Calculated properties

Compound  Symmetry  Case  Theory  Remark  Result
ordered Hf0.25Zr0.5Ti0.25N  P4mm, tetragonal  Zr-site Nb (site 1 of 2), 1 in 8  PBEsol  -  substitution energy 1.32 eV
Ta-Ir-Al compound TaIr5Al4  P4/mmm, tetragonal  Ta-site Nb, 1 in 4  MS-B86bl  doubtful: it includes the strain energy of another functional's geometry  substitution energy 0.00 eV
Mg3Ga2Al  Ibam  (010) surface, 14.2 Å film  HSE06  -  theoretical band gap 0.00 eV
Cd7 S6 Se1  R3m, rhombohedral  neutral missing S atom (site 4 of 6), 42-atom cell, from the pure elements  PET-MAD-S 1.6+D3(BJ) (machine-learned potential)  -  formation energy 3.14 eV
As1 Ga5 N2 P2  Imm2, orthorhombic  -  GAM  doubtful: it includes the strain energy of another functional's geometry  formation energy -0.09 eV per atom
Li2GeF6  P42/mnm  (100) surface, 9.2 Å film  r²SCAN+rVV10  -  surface energy 1.10 J/m²
Mg5HfAu6  P-1  neutral Mg vacancy (site 3 of 3), 24-atom cell, from the pure elements  r²SCAN+rVV10  doubtful: it includes the strain energy of another functional's geometry  formation energy 1.94 eV
Co-Pt-Cu compound Co3Pt3Cu  R3m, rhombohedral  -  PET-OMat-S (machine-learned potential)  -  bulk modulus 190 GPa
La-Sc-Pt-Ga compound La2ScPt4Ga3  P-4m2, tetragonal  neutral Sc-on-Pt antisite (site 2 of 3), 30-atom cell  BEEF-vdW  -  density of states within about 0.4 eV of the Fermi level 0.703 states/eV per atom
Ce-Cu-In compound CeCu2In  Fm-3m, cubic  -  r2SCAN  -  net magnetic moment 0.11 μB per atom
yttrium copper oxide (Y3CuO)  Cmcm, orthorhombic  -  PBEsol  -  volume 19.6 Å³ per atom
C2 N1 Na2 P1  Pmm2, orthorhombic  -  rev-vdW-DF2  -  theoretical band gap 2.26 eV